α-quartz SiO2(0001) with 9.7 geminal silanols per nm², S atom (bonded to O and Si of the surface) of reacted atomic S (turned into HOS (with OH from the slab, on Si)), coverage 0.70 per nm²; PBEsol ΔSCF on r2SCAN+rVV10 geometries (remark: not checked against measurements; other products may be lower); S 2p3/2 binding energy shift relative to S bonded to 2 H in gas-phase H₂S -0.69 eV
bare monoclinic HfO2(-111), S atom (in F3S; bonded to 3 F, and to O of the surface) of reacted SF4 (split into F3S (on Hf and O) and F (on Hf)), coverage 0.76 per nm²; r2SCAN ΔSCF on r2SCAN+rVV10 geometries (remark: not checked against measurements; other products may be lower; less sure, as electrons probably drifted into a level that the hole pulls down); S 2p3/2 binding energy shift relative to S bonded to 4 F in gas-phase SF₄ -2.81 eV; final-state contribution to the S 2p3/2 core-level shift relative to S bonded to 4 F in gas-phase SF₄ -2.24 eV